Simulation summary

LaSb2O4Cl [P4/mmm] by MACE-MPA-0 (machine-learned potential) => formation energy -2.12 eV atom⁻¹
Al₃InNSb₃ [R3m, No. 160] by DFT-LDA => formation energy -0.11 eV atom⁻¹
Co₃Cu₅Ru₄ [P3m1, No. 156] by r2SCAN meta-GGA => formation energy 0.16 eV atom⁻¹
Fe₅In₂Si [Fmmm, No. 69] by PET-OMat-S (machine-learned potential) (remark: not the ground state) => formation energy 0.05 eV atom⁻¹
AlIn₅P₄Sb₂ [P3m1, No. 156] by SevenNet-l3i5 (machine-learned potential) => formation energy -0.18 eV atom⁻¹
CdHfN₂ [I4₁/amd, No. 141] by DFT-LDA => formation energy -0.99 eV atom⁻¹
NNiSSc [P4/mmm, No. 123] by DFT (PBEsol) => formation energy -0.92 eV atom⁻¹
Sr2TaZrO6 [R-3] by HSE06 hybrid DFT (remark: doubtful: it includes the strain energy of another functional's geometry) => formation energy -3.14 eV atom⁻¹
Al2B6P2Sb5As [Cm] by HSE06 hybrid DFT (remark: doubtful: it includes the strain energy of another functional's geometry) => formation energy 0.26 eV atom⁻¹
Al₂Si₃Zr₅ [R-3m, No. 166] by r2SCAN+D3(BJ)-ATM => formation energy -0.47 eV atom⁻¹
Ni2CuAl4 [R-3m] by vdW-DF (remark: doubtful: it includes the strain energy of another functional's geometry) => formation energy -0.45 eV atom⁻¹
LuP₂Sc [R-3m, No. 166] by MACE-MPA-0 (machine-learned potential) => formation energy -1.55 eV atom⁻¹
NbSeTe₃W [P3m1, No. 156] by r2SCAN+rVV10 => formation energy -0.38 eV atom⁻¹
Ga₅NiTaTi [P4/mmm, No. 123] by vdW-DF (remark: doubtful: it includes the strain energy of another functional's geometry) => formation energy -0.02 eV atom⁻¹
MoW2Ge [Ama2] by PET-OMat-S (machine-learned potential) => formation energy 0.06 eV atom⁻¹
AuSbTe₂ [Cmmm, No. 65] by WC => formation energy 0.04 eV atom⁻¹
As₂Cd₂O₇ [P-1, No. 2] by DFT-LDA (remark: doubtful: it includes the strain energy of another functional's geometry) => formation energy -1.43 eV atom⁻¹
C₆H₂₈N₆S₆Pb₂ [P-1, No. 2] by mBEEF (remark: doubtful: it includes the strain energy of another functional's geometry) => formation energy -0.22 eV atom⁻¹
Al₅Ni₂Pt [I4/mmm, No. 139] by PET-OMat-S (machine-learned potential) => formation energy -0.58 eV atom⁻¹
Re3Pt12Cu [P4/mmm] by HSE06 hybrid DFT => formation energy 0.01 eV atom⁻¹
ClITa₂Te₈ [C2, No. 5] by r2SCAN+D3(BJ) => formation energy -0.40 eV atom⁻¹
C₂GaGeHf₄ [P-6m2, No. 187] by r2SCAN meta-GGA => formation energy -0.92 eV atom⁻¹
Se₄SiZn₂ [I-42d, No. 122] by HSE06 hybrid DFT => formation energy -0.59 eV atom⁻¹
BiK₂Na [P6₃/mmc, No. 194] by HSE06 hybrid DFT => formation energy -0.46 eV atom⁻¹